| Crystal | Symmetry | Method | Result |
|---|---|---|---|
| CuAgB2S4 | I-4 | r2SCANh | calculated minimum direct band gap 2.919 eV |
| TlSbCl6 | C2/m | r²SCAN | calculated band gap 2.4 eV |